First-principles data

Y3CuGeSe7 (space group P63), holes | r2SCAN with spin–orbit coupling | maximum S²σ/τ at 300 K 4.2 ×10¹⁰ W/(m K² s) | maximum S²σ/τ at 600 K 9.7 ×10¹⁰ W/(m K² s) | maximum S²σ/τ at 900 K 12 ×10¹⁰ W/(m K² s)
BeGeAs2 (space group I-42d, tetragonal), conduction-band electrons | HSE06 with spin–orbit coupling | maximum PF/τ at 300 K with a Seebeck coefficient of at least 100 μV/K in magnitude 4.9 ×10¹⁰ W/(m K² s) | maximum PF/τ at 600 K with a Seebeck coefficient of at least 100 μV/K in magnitude 27 ×10¹⁰ W/(m K² s)
GaNbO4 (space group I-4), holes | HSE06 with spin–orbit coupling (remark: The holes are so heavy that they may hop rather than move in bands, which the calculation assumes) | maximum S²σ/τ at 300 K 25 ×10¹⁰ W/(m K² s) | maximum S²σ/τ at 600 K 32 ×10¹⁰ W/(m K² s) | maximum S²σ/τ at 900 K 32 ×10¹⁰ W/(m K² s)
In2SrP2 (space group P63/mmc, hexagonal), hole carriers | HSE06 with spin–orbit coupling | maximum S²σ/τ at 300 K 3.1 ×10¹⁰ W/(m K² s) | maximum S²σ/τ at 600 K 7.7 ×10¹⁰ W/(m K² s) | maximum S²σ/τ at 900 K 12 ×10¹⁰ W/(m K² s)
Li2MgBr4 (space group Cmmm), electrons | HSE06 with spin–orbit coupling | maximum S²σ/τ at 300 K 2.3 ×10¹⁰ W/(m K² s) | maximum S²σ/τ at 600 K 6.4 ×10¹⁰ W/(m K² s) | maximum S²σ/τ at 900 K 12 ×10¹⁰ W/(m K² s)
FePSe (space group P21/c, monoclinic), hole carriers | r2SCAN with spin–orbit coupling (remark: The undoped crystal's own electrons and holes change the coefficient by 10 μV/K or more up to 10¹⁸ per cm³ at 300 K, up to 10²⁰ at 600 K and up to 10²⁰ at 900 K, and the second set's often at heavier doping and lower temperature too. Those values, of which some even have their sign reversed, hang on the gap, and on giving electrons and holes the same relaxation time. r2SCAN usually makes a gap too narrow. HSE06 gives these bands a gap of 0.94 eV) | maximum S²σ/τ at 300 K 6.5 ×10¹⁰ W/(m K² s) | maximum S²σ/τ at 600 K 20 ×10¹⁰ W/(m K² s) | maximum S²σ/τ at 900 K 27 ×10¹⁰ W/(m K² s)
HgCu2SiTe2S2 (space group C2, monoclinic), hole carriers | r2SCAN with spin–orbit coupling (remark: The undoped crystal's own electrons and holes change the coefficient by 10 μV/K or more up to 10¹⁸ per cm³ at 600 K and up to 10¹⁹ at 900 K, and the second set's often at heavier doping and lower temperature too. Those values, of which some even have their sign reversed, hang on the gap, and on giving electrons and holes the same relaxation time. r2SCAN usually makes a gap too narrow. HSE06 gives these bands a gap of 0.96 eV) | maximum S²σ/τ at 300 K 16 ×10¹⁰ W/(m K² s) | maximum S²σ/τ at 600 K 39 ×10¹⁰ W/(m K² s) | maximum S²σ/τ at 900 K 57 ×10¹⁰ W/(m K² s)
Ag5VS4F2 (space group Amm2), holes | HSE06 with spin–orbit coupling | maximum S²σ/τ at 300 K 19 ×10¹⁰ W/(m K² s) | maximum S²σ/τ at 600 K 39 ×10¹⁰ W/(m K² s) | maximum S²σ/τ at 900 K 59 ×10¹⁰ W/(m K² s)
LaSb3O9 (space group Cmcm, orthorhombic), conduction-band electrons | r2SCAN with spin–orbit coupling | maximum S²σ/τ at 300 K 2.5 ×10¹⁰ W/(m K² s) | maximum S²σ/τ at 600 K 7.2 ×10¹⁰ W/(m K² s) | maximum S²σ/τ at 900 K 13 ×10¹⁰ W/(m K² s)
HfZnF6 (space group Fm-3m, cubic), hole carriers | r2SCAN with spin–orbit coupling | maximum S²σ/τ at 300 K 47 ×10¹⁰ W/(m K² s) | maximum S²σ/τ at 600 K 77 ×10¹⁰ W/(m K² s) | maximum S²σ/τ at 900 K 89 ×10¹⁰ W/(m K² s)
Be2KB3O7 (space group C2/c, monoclinic), conduction-band electrons | HSE06 with spin–orbit coupling | maximum S²σ/τ at 300 K 3.3 ×10¹⁰ W/(m K² s) | maximum S²σ/τ at 600 K 9.0 ×10¹⁰ W/(m K² s) | maximum S²σ/τ at 900 K 16 ×10¹⁰ W/(m K² s)
Bi2Ba2S5 (space group C2/m, monoclinic), hole carriers | HSE06 with spin–orbit coupling | maximum PF/τ at 300 K with a Seebeck coefficient of at least 100 μV/K in magnitude 11 ×10¹⁰ W/(m K² s)
BiAgCa (space group P63/mmc, hexagonal), conduction-band electrons | r2SCAN with spin–orbit coupling (remark: The undoped crystal's own electrons and holes change the coefficient by 10 μV/K or more up to 10²⁰ per cm³ at 300 K, up to 10²¹ at 600 K and up to 10²¹ at 900 K, and the second set's often at heavier doping and lower temperature too. Those values hang on the overlap, and on giving electrons and holes the same relaxation time. r2SCAN can close a real gap. HSE06 gives these bands no gap) | maximum S²σ/τ at 300 K 9.9 ×10¹⁰ W/(m K² s) | maximum S²σ/τ at 600 K 32 ×10¹⁰ W/(m K² s) | maximum S²σ/τ at 900 K 61 ×10¹⁰ W/(m K² s)
LiErS2 (space group R-3m), electrons | r2SCAN with spin–orbit coupling | maximum S²σ/τ at 300 K 12 ×10¹⁰ W/(m K² s) | maximum S²σ/τ at 600 K 32 ×10¹⁰ W/(m K² s) | maximum S²σ/τ at 900 K 57 ×10¹⁰ W/(m K² s)
Al2MgTe3Se (space group P1, triclinic), hole carriers | HSE06 with spin–orbit coupling | maximum S²σ/τ at 300 K 13 ×10¹⁰ W/(m K² s) | maximum S²σ/τ at 600 K 30 ×10¹⁰ W/(m K² s) | maximum S²σ/τ at 900 K 38 ×10¹⁰ W/(m K² s)
silver periodate (space group I41/a, tetragonal), hole carriers | r2SCAN with spin–orbit coupling (remark: The undoped crystal's own electrons and holes change the coefficient by 10 μV/K or more up to 10¹⁸ per cm³ at 300 K, up to 10²⁰ at 600 K and up to 10²¹ at 900 K, and the second set's often at heavier doping and lower temperature too. Those values, of which some even have their sign reversed, hang on the gap, and on giving electrons and holes the same relaxation time. r2SCAN usually makes a gap too narrow. HSE06 gives these bands a gap of 1.62 eV; The holes are so heavy that they may hop rather than move in bands, which the calculation assumes) | maximum S²σ/τ at 300 K 12 ×10¹⁰ W/(m K² s) | maximum S²σ/τ at 600 K 12 ×10¹⁰ W/(m K² s) | maximum S²σ/τ at 900 K 9.7 ×10¹⁰ W/(m K² s)
weberite-type TaLa3O7, hole carriers | HSE06 with spin–orbit coupling | maximum S²σ/τ at 300 K 9.4 ×10¹⁰ W/(m K² s) | maximum S²σ/τ at 600 K 16 ×10¹⁰ W/(m K² s) | maximum S²σ/τ at 900 K 18 ×10¹⁰ W/(m K² s)
Y3AsO7 (space group Cmcm, orthorhombic), conduction-band electrons | HSE06 with spin–orbit coupling | maximum S²σ/τ at 300 K 3.3 ×10¹⁰ W/(m K² s) | maximum S²σ/τ at 600 K 9.0 ×10¹⁰ W/(m K² s) | maximum S²σ/τ at 900 K 16 ×10¹⁰ W/(m K² s)
Y2SrGeN4 (space group Cmcm, orthorhombic), conduction-band electrons | HSE06 with spin–orbit coupling | maximum PF/τ at 300 K with a Seebeck coefficient of at least 100 μV/K in magnitude 3.6 ×10¹⁰ W/(m K² s) | maximum PF/τ at 600 K with a Seebeck coefficient of at least 100 μV/K in magnitude 11 ×10¹⁰ W/(m K² s) | maximum PF/τ at 900 K with a Seebeck coefficient of at least 100 μV/K in magnitude 23 ×10¹⁰ W/(m K² s)
Na3Al(HPO4)(PO4)(OH) (space group C2/m), holes | HSE06 with spin–orbit coupling (remark: The holes are so heavy that they may hop rather than move in bands, which the calculation assumes) | maximum S²σ/τ at 300 K 1.2 ×10¹⁰ W/(m K² s) | maximum S²σ/τ at 600 K 0.88 ×10¹⁰ W/(m K² s) | maximum S²σ/τ at 900 K 1.2 ×10¹⁰ W/(m K² s)
BaSr3Bi2O (space group I4mm), holes | HSE06 with spin–orbit coupling | maximum S²σ/τ at 300 K 5.0 ×10¹⁰ W/(m K² s) | maximum S²σ/τ at 600 K 9.6 ×10¹⁰ W/(m K² s) | maximum S²σ/τ at 900 K 14 ×10¹⁰ W/(m K² s)
indium monosulfide (space group P63/mmc, hexagonal), conduction-band electrons | HSE06 with spin–orbit coupling | maximum PF/τ at 300 K with a Seebeck coefficient of at least 100 μV/K in magnitude 1.7 ×10¹⁰ W/(m K² s) | maximum PF/τ at 600 K with a Seebeck coefficient of at least 100 μV/K in magnitude 4.9 ×10¹⁰ W/(m K² s)
GaInZnTeS3 (space group P1, triclinic), hole carriers | r2SCAN with spin–orbit coupling | maximum S²σ/τ at 300 K 16 ×10¹⁰ W/(m K² s) | maximum S²σ/τ at 600 K 33 ×10¹⁰ W/(m K² s) | maximum S²σ/τ at 900 K 41 ×10¹⁰ W/(m K² s)
PbCs2O3 (space group Cmcm, orthorhombic), conduction-band electrons | HSE06 with spin–orbit coupling | maximum S²σ/τ at 300 K 2.8 ×10¹⁰ W/(m K² s) | maximum S²σ/τ at 600 K 7.5 ×10¹⁰ W/(m K² s) | maximum S²σ/τ at 900 K 13 ×10¹⁰ W/(m K² s)